First-principles data

According to r2SCAN meta-GGA, tetragonal InRh$_{2}$Hf$_{2}$ (space group P4/mbm, tetragonal) has a states at the Fermi level of 0.56 per eV per atom.
According to r2SCAN meta-GGA, monoclinic Sn$_{4}$Ga$_{2}$Ba$_{3}$ (space group C2/m, monoclinic) has a states at the Fermi level of 0.13 per eV per atom.
According to r2SCAN meta-GGA, orthorhombic Pt$_{3}$Sr$_{2}$ (space group Cmce, orthorhombic) has a states at the Fermi level of 0.26 per eV per atom.
According to r2SCAN+rVV10, Lu5Au2Te2 (space group Cmce) has a states at the Fermi level of 0.75 per eV per atom.
At the r2SCAN meta-GGA level, orthorhombic Au$_{3}$Pd$_{3}$Mg$_{2}$ (space group Pmmm, orthorhombic) shows a states at the Fermi level of 0.21 per eV per atom.
At the r2SCAN meta-GGA level, Y12ScC7 (space group R-3) shows a states at the Fermi level of 0.43 per eV per atom.
According to r2SCAN meta-GGA, orthorhombic Pt$_{5}$Rh$_{2}$Fe$_{2}$ (space group Fmmm, orthorhombic) has a states at the Fermi level of 0.69 per eV per atom.
According to r2SCAN meta-GGA, LaAuZn2 (space group F-43m) has a states at the Fermi level of 0.43 per eV per atom.